DFT results

HSE06 ΔSCF on r2SCAN geometries predicts that a Ga atom (with a share of the trapped electrons; neighbours O at 1.82, 1.95 and 1.95 Å; nearest metal Zn at 2.81 Å; 1.39 Å from the defect) at an O vacancy (charge 0; the missing O was bonded to 2 In, 1 Ga and 1 Zn; nearest metals Ga at 1.4 Å, In at 2.0 Å, Zn at 2.5 Å, In at 2.7 Å and Zn at 3.2 Å) in a-InGaZnO₄ (remark: not checked against measurements; a learned potential made the glass) has a Ga 2p XPS binding energy shift vs. the mean over Ga atoms in the defect-free film of -0.64 eV.